compound & symmetry & method & unit-cell parameter a [angstrom] & unit-cell parameter b [angstrom] & lattice parameter c [angstrom] \\
\hline
orthorhombic Ge$_3$Si$_3$N$_8$ & Imm2, No. 44 & r2SCAN & 5.626 & 5.650 & 7.978 \\